DFT results

MACE-MPA-0+D3(BJ) (machine-learned potential) gives mercury zinc sulfide (HgZnS2) [P3m1, no. 156] a volume per atom of 22.6 Å3/atom.
LDA predicts that ScGaAlInO6 [R3] (-1.5% uniaxial strain along [0001]) has a volume per atom of 10.2 Å3/atom.
SevenNet-l3i5+D3(BJ) (machine-learned potential) predicts that hafnium zirconium oxide (HfZrO4) [Cmmm, no. 65] has a volume per atom of 12.9 Å3/atom.
PBE predicts that intermetallic VAl2 [I4/mmm, no. 139] (remark: not the ground state) has a volume per atom of 14.9 Å3/atom.